Computed values

Q: What does B2GP-PLYP-D3(BJ)//ωB97X-D3(BJ) give for dissociative electron attachment to gas-phase W(NH3) giving W⁻ + NH3 (remark: not checked against measurements)?
A: The 0 K thermochemical limit for the reaction is 0.19 eV.

Task: estimate the DFT (r2SCAN) result for a nearest-neighbor Zr_Hf–O_i pair in monoclinic hafnium dioxide in P21/c (charge 0, on the O site with 3 Hf at 2.04 to 2.14 Å).
Answer: O Bader charge (one atom, 1.1 Å from the defect center) -0.71 e, O Bader charge (one atom, 1.6 Å from the defect center) -0.71 e, O Bader charge (one atom, 2.0 Å from the defect center) -1.28 e, O Bader charge (one atom, 2.2 Å from the defect center) -1.29 e, O Bader charge (one atom, 2.4 Å from the defect center) -1.36 e and Hf Bader charge (one atom, 2.7 Å from the defect center) 2.65 e

Q: What does ωB97X-D3(BJ) give for gaseous La(SH)3 (name: tris(sulfanyl)lanthanum)?
A: The zero-point energy is 0.687 eV, the lowest harmonic frequency is 15 cm⁻¹ and the highest harmonic frequency ω_max is 2722 cm⁻¹.

Q: What does LAK on r²SCAN geometries give for an In atom (bonded to 5 O; 3.75 Å from the defect) at an O vacancy (charge 0; the missing O was bonded to 2 In and 2 Ga; nearest metals Ga at 1.5 Å, Ga at 1.9 Å, In at 2.4 Å, In at 2.5 Å and Zn at 3.5 Å) in amorphous InGaZnO_x (In/Ga/Zn molar ratio 4/2/3) (remark: such values missed their lab check, which had only other elements; a learned potential made the glass; it may ionize in a larger cell)?
A: The C_Q (e²qQ/h) of ¹¹⁵In is -163 MHz.

Q: What does LC-ωPBE-D3(BJ)/SMD//B3LYP-D4 give for H2SO4 attack on a Hf(OH)3-OHf(OH)3 cluster representing HfO2 with Hf–O bond rupture in aqueous medium (3 further explicit waters, etchant at 1 mol/L, its parts already together, a path on which the metal first binds the new group) (remark: this method missed its lab check; the metal has fewer neighbors than in many solids, so may react far more easily than its film; the metal may hold too few waters; ωB97M-V's barriers on metals are below measured ones; forms with a further bridge, which can be much lower, were left out)?
A: The Gibbs energy of activation at 25 °C taken as the largest increase from the reactants or any preceding minimum is 58.1 kJ mol⁻¹ and the log₁₀(k_TST/s⁻¹) per bond (25 °C, [preassociated etchant] = 1 M) is 2.6.

Q: What does scalar-relativistic MP2 give for a pair of neutral Ga and Mo atoms in vacuum (lowest electronic state found, head-on collision, by centre-of-mass energy) (remark: not checked against measurements)?
A: The classical turning point at 1000 eV is 0.613 angstrom.

Task: estimate the RPBE result for copper grain-boundary diffusion along the CSL Σ5 (310)[001] symmetric tilt boundary in face-centred cubic gold (remark: the same calculation in r2SCAN missed its lab check; may depend on the cell's width).
Answer: Q = E_f + Em along [1-30] (E_f = 0 if no defect must form) 0.74 eV, activation energy in the easiest direction minus the bulk value -0.18 eV and difference between grain-boundary and bulk activation energies plus segregation energy (lowest-barrier direction) -0.36 eV

Q: What does DFT (r2SCAN) give for an O atom (bonded to 3 In and 1 Zn; 2.87 Å from the defect) at an O vacancy holding one H (charge +1; as H on metal; the missing O was bonded to 1 In, 1 Ga and 2 Zn; nearest metals In at 1.9 Å, Zn at 2.0 Å, Zn at 2.1 Å, Ga at 2.2 Å and Ga at 3.6 Å) in amorphous InGaZnO_x (In/Ga/Zn molar ratio 2/1/1) (remark: such values missed their lab check; a learned potential made the glass)?
A: The oxygen-17 quadrupolar coupling C_Q is -1.76 MHz and the quadrupole asymmetry parameter η is 0.17.

Task: estimate the LAK on r²SCAN geometries result for a Zn atom (bonded to 4 O; 3.63 Å from the defect) at an O vacancy holding two H (charge 0; as two H on metals; the missing O was bonded to 2 Ga and 1 Zn; nearest metals Ga at 1.7 Å, Zn at 1.9 Å, Ga at 2.9 Å, Zn at 3.4 Å and Zn at 3.6 Å) in a-GaZnO (Ga:Zn = 1:5) (remark: such values missed their lab check; a learned potential made the glass; includes a lasting rearrangement of the glass).
Answer: C_Q (e²qQ/h) of ⁶⁷Zn 36.1 MHz

Q: What does r²SCAN+rVV10 give for AlHMe2 adsorbed on bare Rh(111) (coverage 1.01 per nm², intact) (remark: at best metastable, as a reacted form is lower in r2SCAN+rVV10)?
A: The minimum Al-Rh distance between adsorbate Al and surface Rh is 2.45 angstrom, the minimum C-Rh distance between adsorbate C and surface Rh is 2.15 angstrom, the maximum adsorption-induced Al–C bond length change is 0.338 angstrom, the maximum adsorption-induced C–H bond length change is 0.014 angstrom and the maximum adsorption-induced Al–H bond length change is -0.010 angstrom.

Q: What does ωB97M-V/SMD//B3LYP-D4 with no outer waters give for the aqueous conversion of [CdCl2(OH)(H2O)2]⁻ (trigonal bipyramidal, singlet) to [CdCl2(OH)]⁻ (trigonal planar, singlet) (balanced by liquid water) (remark: not checked against measurements)?
A: The ΔG° at 25 °C is 1.1 kJ mol⁻¹.

Q: What does B2GP-PLYP-D3(BJ)//ωB97X-D3(BJ) give for cleavage of the Te(CF3)–CF3 bond in gas-phase Te(CF3)2 (remark: not checked against measurements)?
A: The BDE at 0 K is 2.07 eV.